## silicon(IV) oxide (P1, No. 1), substitutional aluminum impurity at the silicon site (Al(Si)) (site 2 of 4), 1 out of 8
DFT-PBEsol results
substitution energy: 2.6 eV

## NiCoFe2 (Pmmm, No. 47)
DFT (r2SCAN) results
net magnetic moment: 2.0 μB per atom

## Li2HfVO4 (P4/mmm)
DFT-PBEsol results
formation energy: -2.6 eV per atom

## Sb4S3Se3, sheet
hybrid DFT (HSE06) results
theoretical band gap: 1.4 eV

## Ag2LiBr3 (P2/m, No. 10)
DFT-PBEsol results
lattice constant a: 5.628 Å
lattice constant b: 5.629 Å
lattice constant c: 8.897 Å

## Li2TaNbO6 (R3)
DFT (r2SCAN) results
volume: 11 Å³ per atom

## β-trisilicon tetranitride, (0001) surface plane, 4.4 Å thick
WC results
surface energy: 3.1 J/m²
observed: Si3N4 (phase not stated): mean surface energy = 1.8 J/m² (powder, clean, not oxidised)

## Mo3CrN4 (P-3m1), (10-10) surface, 12.3 Å film
DFT-PBE results
remark: doubtful
mean distance to the nearest neighbour: 2.085 Å
distance between the film's outermost nuclei: 11.30 Å
shortest distance between two atoms: 1.906 Å